Calculated properties

At the GGA-PBEsol level, TiZrGe (Cmcm) shows a mass per unit volume of 6.559 g/cm³, an avg. NN distance rNN of 2.655 Å, a unit-cell parameter a of 3.820 Å, a b of 10.03 Å, a c lattice constant of 5.595 Å and a ⟨d⟩ from the Zr site to its 12 NNs of 3.079 Å. According to PBE+D3(BJ), hexagonal NbWS4 (P-6m2, no. 187) has a mass per unit volume of 6.225 g/cm³, an avg. NN distance rNN of 2.435 Å, a unit-cell parameter a of 3.225 Å, a c lattice constant of 12.00 Å and a ⟨d⟩ from the Nb site to its 6 NNs of 2.448 Å.